Formula  Space group  System  Theory  Result
HfSiO4  I41/amd  vanadium (V, which isn't a vacancy) on Si's site  r²SCAN  r_min(V–O), charge state q = +1 1.70 angstrom; off-centre displacement of the V atom at charge +1 0.00 angstrom; r_min(V–O), charge state q = 0 1.77 angstrom; off-centre displacement of the V atom at charge 0 0.00 angstrom; r_min(V–O), charge state q = -1 1.84 angstrom; off-centre displacement of the V atom at charge -1 0.00 angstrom
magnesium aluminium oxide spinel  -  vanadium-on-Mg substitution  HSE06  r_min(V–O), charge state q = +3 1.71 angstrom; off-centre displacement of the V atom at charge +3 0.01 angstrom; r_min(V–O), charge state q = +2 1.79 angstrom; off-centre displacement of the V atom at charge +2 0.00 angstrom; r_min(V–O), charge state q = +1 1.89 angstrom; off-centre displacement of the V atom at charge +1 0.00 angstrom